{"formula": "PbSeSnTe", "sg": "P4/mmm, #123", "case": "+3.6% biaxial strain in the (001) plane", "xc": "r2SCAN", "volume [Å³ per atom]": 33.2}
{"formula": "PbSSeSn", "sg": "Pmm2, #25", "case": "-2.25% biaxial strain in the (001) plane", "xc": "PBE", "volume [Å³ per atom]": 27.4}
{"formula": "MoNbSe4", "sg": "Cm, #8", "case": "-1.5% uniaxial strain along [100]", "xc": "GFN1-xTB (tight binding)", "volume [Å³ per atom]": 18.2}
{"formula": "AgCo", "sg": "Fdd2, #43", "xc": "MACE-MPA-0 (machine-learned potential)", "volume [Å³ per atom]": 14.6}